Relaxed structures from a DFT study of the aqueous oxidation of the Ge-Ge bond of Ge(GeH3)2(OH)-GeH3 (a cluster model of germanium) by peracetic acid with HF; 3 further explicit waters, its parts already together, multistep oxidation

They can include metastable forms and fragments. Learned potentials proposed many of the starting structures.

The reactants' complex (2 C, 1 F, 4 Ge, 21 H and 7 O atoms, singlet), relaxed in B3LYP-D4 in a continuum of water:
35
pbc="F F F"
O 0.104 -0.573 -0.755
Ge 0.348 -1.811 0.621
Ge 2.763 -1.72 0.958
Ge -0.45 -3.933 -0.288
Ge -0.979 -0.953 2.493
O 1.211 1.73 -0.364
O 0.998 1.916 1.037
C -0.087 2.673 1.316
C -0.191 2.921 2.789
O -0.846 3.098 0.469
F 0.625 1.557 -3.867
O 1.27 -0.642 -3.11
O -2.429 0.01 -1.429
O -1.443 2.435 -2.207
H -0.86 -0.414 -0.956
H 3.187 -2.846 1.922
H 3.177 -0.365 1.563
H 3.49 -1.913 -0.388
H -0.235 -5.063 0.738
H 0.319 -4.279 -1.58
H -1.954 -3.841 -0.618
H -1.838 -2.077 3.107
H -1.91 0.16 1.972
H -0.072 -0.371 3.594
H 0.773 0.823 -0.521
H 0.503 2.294 3.361
H -1.226 2.732 3.104
H 0.038 3.983 2.969
H 0.898 0.614 -3.571
H 0.881 -1.34 -3.661
H 0.839 -0.728 -2.208
H -2.98 0.148 -0.644
H -2.182 0.92 -1.736
H -1.055 2.676 -1.34
H -0.686 2.177 -2.77

The products' complex (2 C, 1 F, 4 Ge, 21 H and 7 O atoms, singlet), relaxed in B3LYP-D4 in a continuum of water:
35
pbc="F F F"
O -0.641 0.187 1.371
Ge 0.747 1.308 0.975
Ge -0.169 3.079 -0.442
Ge 1.977 1.791 3.037
Ge 3.496 0.624 -0.649
O 1.806 0.218 -0.065
O -2.333 0.451 -1.678
C -3.018 -0.362 -1.058
C -4.284 -0.962 -1.596
O -2.69 -0.8 0.142
F 0.309 -1.969 2.78
O 0.237 -0.556 -2.222
O -0.367 -2.971 -1.107
O 1.49 -2.343 0.754
H -1.236 -2.845 -0.694
H 0.603 4.378 -0.151
H 0.008 2.693 -1.919
H -1.658 3.28 -0.114
H 2.521 0.476 3.624
H 1.026 2.462 4.044
H 3.144 2.74 2.717
H 4.429 0.512 0.566
H 3.448 2.052 -1.212
H 3.777 -0.436 -1.72
H 1.687 -1.417 0.444
H -5.096 -0.854 -0.861
H -4.562 -0.49 -2.546
H -4.124 -2.041 -1.753
H -0.374 -0.533 1.985
H -0.602 -0.08 -2.059
H 0.827 -0.259 -1.492
H -0.199 -2.121 -1.592
H 0.817 -2.674 0.097
H 0.852 -2.174 1.887
H -1.847 -0.363 0.51

An intermediate (2 C, 1 F, 4 Ge, 21 H and 7 O atoms, singlet), relaxed in B3LYP-D4 in a continuum of water:
35
pbc="F F F"
O -1.375 -2.86 0.331
Ge 0.285 -0.964 0.272
Ge 1.904 -2.769 -0.042
Ge -0.833 -0.26 -1.793
Ge -0.506 -0.659 2.567
O 1.553 0.586 0.469
O 2.235 0.853 -0.767
C 2.012 2.104 -1.222
C 2.729 2.33 -2.518
O 1.306 2.911 -0.651
F 3.352 0.355 2.147
O -3.719 -1.51 0.509
O -3.212 1.193 0.364
O -0.931 2.599 1.058
H -2.261 -2.412 0.379
H 2.048 -3.591 1.255
H 3.284 -2.194 -0.42
H 1.431 -3.709 -1.169
H 0.02 -0.775 -2.972
H -0.92 1.273 -1.886
H -2.236 -0.873 -1.902
H -2.019 -0.404 2.625
H 0.232 0.531 3.211
H -0.177 -1.942 3.355
H 2.632 0.438 1.474
H 3.293 3.271 -2.448
H 3.399 1.5 -2.77
H 1.968 2.444 -3.306
H -1.369 -3.326 -0.519
H -4.129 -1.651 1.376
H -3.496 -0.547 0.486
H -3.395 1.476 -0.545
H -2.357 1.629 0.594
H -0.626 2.391 1.954
H -0.122 2.558 0.506
